First-principles data

formula & system & method & d_min(Cu–Cu) [Å] & largest bonded Cu–Cu distance [Å] & interatomic distance of the Cu-Hf bond (substrate to adsorbate) [Å] \\
\hline
adsorbate-free Cu(111) & surface Cu atom (bonded to 9 Cu, and to Hf of the adsorbate; 0.3 Å below the adsorbate-free surface's top heavy atom) beside intact adsorbed HfBr4, surface coverage 1.14 nm⁻² & r2SCAN+rVV10 & 2.36 & 2.54 & 2.42 \\